Calculated properties

Task: estimate the HSE06 ΔSCF on r2SCAN+rVV10 geometries result for a surface O atom (bonded to 2 Si, and to Al of the adsorbate; 3.0 Å below the adsorbate-free surface's top heavy atom) beside the adsorbed product of the step O-H* + AlMe3 → O-AlMe2* + CH4 on dried amorphous SiO2, with strained, exposed Si and 1.4 free OH per nm² (coverage 0.69 per nm²) (remark: its lab check passed, but had no case like this; one small patch, and a learned potential made the glass; the surface is metastable, as it has a lower form; the product may have lower forms).
Answer: core-level O 1s binding energy (from the vacuum level of the adsorbate-free surface, calibrated to one measured line) 538.85 eV and core-level O 1s binding-energy shift (relative to the substrate's own line) 0.69 eV

Task: estimate the PBEsol ΔSCF on r2SCAN+rVV10 geometries result for a surface O atom (bonded to 3 Hf, and to W of the adsorbate; 0.8 Å below the adsorbate-free surface's top heavy atom) beside the adsorbed product of the step WF6 → WF5* + F* on clean monoclinic HfO2(-111) slab (coverage = 0.76/nm2) (remark: its lab check passed, but had no case like this; the product may have lower forms).
Answer: core-level O 1s binding energy (from the vacuum level of the adsorbate-free surface, calibrated to one measured line) 536.66 eV and core-level O 1s binding-energy shift (relative to the substrate's own line) 1.01 eV